Rh2CuSi (space group #123), In-on-Si substitution, substituted fraction x = 1/8; DFT-r2SCAN; substitutional energy: 2.00 eV
I (space group #5), substitutional Se dopant (site 3 of 4), substituted fraction x = 1/24; HSE06+D3(BJ) (remark: doubtful: it includes the strain energy of another functional's geometry); substitutional energy: 1.12 eV
Ca2Rh3Ni (space group #166), Co-on-Ni substitution, substituted fraction x = 1/4; AM05 (remark: doubtful: it includes the strain energy of another functional's geometry); substitutional energy: 0.55 eV
Y2Pd6B (space group #225), Zn-on-Pd substitution, substituted fraction x = 1/24; r2SCAN+rVV10 (remark: doubtful: it includes the strain energy of another functional's geometry); substitutional energy: 1.37 eV
In3GaBi4 (space group #215), Ge-on-Ga substitution, substituted fraction x = 1/4; PET-OMat-S (machine-learned potential); substitutional energy: 0.32 eV
La2IrIn8 (space group #65), Hf-on-La substitution, substituted fraction x = 1/6; SevenNet-0 (machine-learned potential); substitutional energy: 1.72 eV
Ca4OCl6 (space group #186), S-on-O substitution, substituted fraction x = 1/4; rev-vdW-DF2 (remark: doubtful: it includes the strain energy of another functional's geometry); substitutional energy: 3.41 eV
Ni2Ge (space group P63/mmc), Zn substituting for Ge, 1 in 12; r2SCAN+SOC; substitutional energy: 0.07 eV